When Al on Si's site next to a vacancy of O in Si2N2O in Cmc21 (charge 0, spin 1/2, about C1 symmetry, nucleus: Si with 3 N at 1.71 Å, with the most spin) is calculated with DD-PBE0 on HSE06 geometries (remark: this charge is never the stable one), the ∫(ρ↑ − ρ↓) dV over the atom's Voronoi cell is 0.451 electrons. We ran HSE06 on Mo monovacancy in a freestanding 2H-phase MoTe2 monolayer (remark: such values missed their lab check) and found that its transition level ε(1+/0) measured from the VBM is 0.26 eV, its transition level ε(1+/0) measured down from the CBM is 1.31 eV, its ε(+1/0) vs. vacuum is -4.95 eV, its transition level ε(0/1-) measured from the VBM is 0.78 eV, its transition level ε(0/1-) measured down from the CBM is 0.79 eV and its ε(0/-1) vs. vacuum is -4.44 eV. When α-cristobalite SiO2(101) with 4.9 F per nm², after adsorbing 2.5 HF per nm² (1.63 nm² cell) is calculated with r2SCAN+rVV10 (remark: a rebuilt layer, which a real surface needn't reach), the change in the vacuum level from the unmodified surface, with potentials aligned deep in the slab is 0.13 eV. We ran HSE06 on a H–B defect pair (H_i–B_Si) in 4H-carborundum (4H polytype, charge -1, spin 1/2, on the hexagonal site of Si, about C3v symmetry, nucleus: Si with 4 C at 1.88 to 1.91 Å, 3.09 Å from the atom with the most spin, mean of 6 alike) (remark: the isotropic part lacks core polarization) and found that its isotropic HFCC of ²⁹Si is -8.85 MHz and its anisotropic ²⁹Si hyperfine constant b (A∥ = a + 2b) is -1.68 MHz. When the gas-phase dissociative ionization e⁻ + MnOF → MnF + O⁺ + 2 e⁻ is calculated with B2GP-PLYP-D3(BJ)//ωB97X-D3(BJ) (remark: not checked against measurements), the 0 K thermochemical threshold energy is 17.43 eV. When an In atom (with a share of the trapped electrons; neighbours O at 2.14, 2.17, 2.19, 2.21 and 2.24 Å; nearest metal Ga at 2.74 Å; 4.63 Å from the defect) at interstitial H (charge -1; as a hydroxyl; nearest metals Ga at 2.5 Å, Ga at 2.7 Å, In at 2.8 Å, Ga at 3.2 Å and Zn at 3.2 Å) in non-crystalline InGaZnO4 is calculated with r2SCAN (remark: not checked against measurements; a learned potential made the glass; it may ionize in a larger cell; metals trap two of the electrons, and in HSE06 such forms are almost never as stable as charge +1; includes a lasting rearrangement of the glass; without the cell's charged background, about 0.2 eV higher per unit of positive charge; with the core hole its sign may differ), the ΔE_B(In 1s, initial state) with respect to the pristine-film In average is -0.02 eV and the initial-state indium 1s core-electron binding energy minus that of the same atom without the defect is 0.30 eV. When a H–Mg defect pair (H_i–Mg_Hf) in monoclinic hafnium(IV) oxide (ground-state configuration in each charge state) is calculated with r2SCAN (remark: the pair may not be bound; not checked against measurements), the transition level ε(1-/3-) measured from the VBM is 3.90 eV, the pressure coefficient of ε(-1/-3) − E_V is 22 meV/GPa and the pressure coefficient of the depth of the (-1/-3) charge transition level below the conduction band edge is -16 meV/GPa. When an added Cl atom (bonded to 1 Si at 2.06 Å; 0.8 Å into the amorphous SiO2 from the interface) at a Si dangling bond (backed by three Si, a model of the Pb1 centre) with added Cl (charge 0; at the interface) in a stack of Si(001)–SiO2 interface is calculated with HSE06 (remark: one small model of the interface), the ground-state IAO charge of Cl is -0.27 e. We ran HSE06 on r2SCAN geometries on a Zn atom (bonded to 4 O at 1.94 to 2.08 Å) in amorphous In-Zn oxide (In:Zn = 1:3) (defect-free, quenched sample 1) (remark: such values missed their lab check; a learned potential made the glass) and found that its C_Q(⁶⁷Zn) is 30.2 MHz. We ran r2SCAN+rVV10 on the etch step NF3(g) → F (on 3 Ag) + NF2 (near the surface, with no covalent bond to it) (NF3 breaking its N-F bond) on clean Ag(111) surface (1.15 nm² supercell) (remark: the path was followed in a higher electronic state) and found that its zero-point energy correction to the reaction energy, from separated reactants to product is -0.05 eV. When the gas-phase dissociative ionization e⁻ + Zr(NEtMe) → Zr + NEtMe⁺ (rearranged) + 2 e⁻ is calculated with ωB97M-V//ωB97X-D3(BJ) (remark: not checked against measurements; a ground state's spin is unsure; an atom's spin-orbit lowering may be too small), the 0 K thermochemical threshold energy is 8.57 eV. We ran r2SCAN ΔSCF on r2SCAN+rVV10 geometries on a surface Ti atom (bonded to H and 8 Si, and to C of the adsorbate; 0.1 Å above the adsorbate-free surface's top heavy atom) beside intact adsorbed InMe3 on bare C54-TiSi2(001) (coverage 0.64 per nm²) (remark: its lab check passed, but had no case like this; the thin slab distorts; the surface is metastable, as it has a lower form; at best metastable, as a reacted form is lower) and found that its ΔBE(Ti 2p3/2) vs. the substrate peak is 0.79 eV, its initial-state Ti 2p3/2 chemical shift referenced to the substrate signal is 1.11 eV and its final-state component of the Ti 2p3/2 CLS (referenced to the substrate line) is -0.32 eV. We ran RPBE//r2SCAN+rVV10 on the reaction InCl* + F* + SiCl4(g) → InCl2* + SiFCl3(g) at a top In atom (originally bonded to 6 F) on InF3(01-12) (1.17 nm² cell) (remark: not checked against measurements; a state may be metastable) and found that its reaction energy of the ligand uptake step is -0.28 eV. We ran ωB97M-V//r2SCAN+rVV10 on the reaction O-H* + HfCp2Cl2 → O-Hf(C5H5)2Cl* + HCl (HfCp2Cl2 = dichlorobis(cyclopentadienyl)hafnium) on amorphous TiO2 with 4.1 OH/nm² (surface cell area 1.46 nm²) (remark: not checked against measurements; one patch of a glass that a learned potential made) and found that its reaction energy with the products still adsorbed, referenced to the separated reactants is -1.05 eV, its overall reaction energy, separated reactants to separated products is -0.46 eV, its ΔE, separated reactants → separated products, annealed surface is -0.65 eV and its energy of desorption of the volatile product is 0.58 eV. When the surface reaction HCl(ads) → Cl(ads) + H(ads) on Al/Sc-terminated Al3Sc(111) is calculated with harmonic transition-state theory on RPBE//rev-vdW-DF2 (remark: the path may rise further; probably too high; only an estimate, as no saddle converged), the decadic logarithm of the forward rate coefficient in s⁻¹ at 200 °C is 12.8, the decadic logarithm of the forward rate coefficient in s⁻¹ at 300 °C is 12.7, the decadic logarithm of the forward rate coefficient in s⁻¹ at 400 °C is 12.7, the log10 of the reverse rate constant in s⁻¹ at 300 °C, per site at unit coverages is 0.2 and the base-10 logarithm of the reactive sticking coefficient at 300 °C is -0.9. When an unsupported (011) nanosheet comprising 8 cationic layers of orthorhombic Pca21-Hf0.5Zr0.5O2 (polar axis c, Hf and Zr in alternate planes, at -3% biaxial strain, bare, faces named by its polarization as cut) is calculated with r2SCAN+rVV10 (remark: not checked against measurements; the film left that phase as it relaxed, and what it became depends on the search; the k-mesh can miss a band edge), the ionization potential E_vac − E_VBM at the positively polarized surface is 5.93 eV, the ionisation energy I of the surface with negative bound charge is 5.93 eV, the electron affinity χ of the positively poled surface is 2.02 eV, the electron affinity of the negative polar surface is 2.02 eV and the calculated energy band gap (counting any surface states) is 3.91 eV. We ran r2SCAN on interstitial C at the coincidence interface of B20 CoSi(001) with Ru(0001) (interfacial solute density of one atom per 0.96 nm², 5:15 surface cells in coincidence at 11.6°, ruthenium layer strained by 2.5% and -1.4%) (remark: not checked against measurements; an idealized interface, with no sites tried inside the Ru; the host has moments that may be an artifact; the interface was relaxed in a higher electronic state) and found that its segregation energy at the most stable site, relative to an interstitial site in bulk CoSi (negative = favourable) is -3.33 eV. We ran HSE06 (partly with r2SCAN force constants) + T-matrix and Boltzmann transport on a vacant O lattice site in alpha-gallium sesquioxide in R-3c, rhombohedral (charge state +2, free-carrier scattering neglected, defect concentration 1 × 10²⁰ cm⁻³, directionally averaged) (remark: the same calculation in r2SCAN missed its lab check on dopants that give free carriers; the defect's scattering is probably a little low; the change in the bonds probably reaches beyond the atoms calculated; a lower structure may have been missed; this charge state may not be the stable one) and found that its k_L (T = 300 K, boundary scattering length 20 nm) is 5.15 W/m·K, its k_L (T = 300 K, boundary scattering length 100 nm) is 7.51 W/m·K and its k_L (T = 300 K, boundary scattering length 1000 nm) is 10.6 W/m·K. When polar orthorhombic (Pca21) Hf0.5Zr0.5O2 with Ga on 6.25% of the cation sites and compensating vacancies on 1.56% of the O sites ((001) film with ε_xx = ε_yy = -3% in the film plane, one quasirandom Hf15Zr15Ga2O63 supercell, monodomain, index 1 for the long axis, index 3 for the polarization direction relative to fluorite) is calculated with r2SCAN+rVV10 (remark: not checked against measurements), the elastic tensor component C44 is 82 GPa, the elastic tensor component C55 is 87 GPa and the elastic tensor component C66 is 136 GPa. We ran r2SCAN on an In atom (bonded to 5 O; 2.66 Å from the defect) at interstitial H (charge -1; as a hydroxyl; nearest metals Zn at 2.5 Å, In at 2.7 Å, In at 2.8 Å, Ga at 2.9 Å and Zn at 2.9 Å) in amorphous multicomponent oxide with In, Ga and Zn cations in a mole ratio of 2:2:1 (remark: not checked against measurements; a learned potential made the glass; it may ionize in a larger cell; metals trap two of the electrons, and in HSE06 such forms are almost never as stable as charge +1; includes a lasting rearrangement of the glass; without the cell's charged background, about 0.2 eV higher per unit of positive charge; with the core hole its sign may differ) and found that its ΔE_B(In 1s, initial state) with respect to the pristine-film In average is 0.20 eV and its initial-state indium 1s core-electron binding energy minus that of the same atom without the defect is 0.28 eV. We ran r2SCAN-D4//ωB97X-D3(BJ) on the gas-phase ion-pair formation e⁻ + SnCl2(PMe3) → SnCl(PMe3)⁺ + Cl⁻ + e⁻ (remark: not checked against measurements) and found that its 0 K thermochemical threshold energy is 6.42 eV. We ran HSE06 on wurtzite GaN with Zr on 12.5% of the cation sites and compensating vacancies on 4.17% of the cation sites (stress-free, one quasi-random Ga40Zr6N48 cell) (remark: not checked against measurements) and found that its a lattice parameter is 3.249 Å and its c-axis lattice constant is 5.168 Å. When a free-standing (101) film of 6 cation layers cut from tetragonal (P42/nmc) Hf0.5Zr0.5O2 (indexed on a 3.6 × 3.6 × 5.2 Å cell, Hf and Zr in alternate planes, bare, doped with 1 La for Hf and 1 interstitial H per 45 Å² cell, dopants in the second cation layer) is calculated with LDA on r2SCAN+rVV10 geometries (remark: the same calculation in r2SCAN+rVV10 missed its lab check; the doped film is only metastable; the doped film is only metastable with the dopants in the middle), the ΔE_seg referenced to the film's central layers (negative if exothermic) is -0.555 eV per La. When a C atom (in C5H5; bonded to H and 2 C, and to 2 W of the surface) of the adsorbed product of the step RuCp2 → Ru(C5H5)* + C5H5* on clean W(110) surface (surface coverage 0.88 nm⁻²) is calculated with PBEsol ΔSCF on r2SCAN+rVV10 geometries (remark: not checked against measurements; the product may have lower forms), the binding-energy shift ΔE_B of the C 1s level from that of C bound to H, 2 C and Ru in gaseous Cp2Ru after addition of the adsorbate-free surface's work function φ is -0.89 eV.